[r2SCAN+rVV10] isolated Au adatom on Al(100): energy change on exchange with a surface atom = 0.252 eV
[PBEsol] lone Mo adatom on the Mn-alloyed Ta(110) surface, with Mn in 25% of top-layer sites (remark: the clean slab's structure differs between functionals; the added element's arrangement is assumed): energy change on exchange with a surface atom = 0.312 eV